{"formula": "cubic GdAuTl", "sg": "F-43m", "xc": "r²SCAN", "largest atomic magnetic moment [μ_B]": 7.19, "magnetic polarization J [T]": 1.14, "unsigned degree of spin polarisation at EF [%]": 72, "lowest energy among non-FM spin configurations, referenced to FM [meV per magnetic atom]": 25}
{"formula": "orthorhombic GdYS3", "sg": "Cmcm", "xc": "r²SCAN+rVV10", "largest atomic magnetic moment [μ_B]": 6.97, "magnetic polarization J [T]": 0.71, "lowest energy among non-FM spin configurations, referenced to FM [meV per magnetic atom]": 0.0}
{"formula": "monoclinic Cs3Mn5O12", "sg": "Pm", "xc": "r²SCAN+U", "remark": "the magnetic order is undecided", "largest atomic magnetic moment [μ_B]": 3.33, "magnetic polarization J [T]": 0.00, "lowest energy among non-FM spin configurations, referenced to FM [meV per magnetic atom]": -1.2}
{"formula": "orthorhombic Ba2SrSnN", "sg": "Cmcm", "xc": "r²SCAN+rVV10", "remark": "the magnetic order is undecided", "largest atomic magnetic moment [μ_B]": 0.29, "magnetic polarization J [T]": 0.00, "unsigned degree of spin polarisation at EF [%]": 0.0, "lowest energy among non-FM spin configurations, referenced to FM [meV per magnetic atom]": -2.7}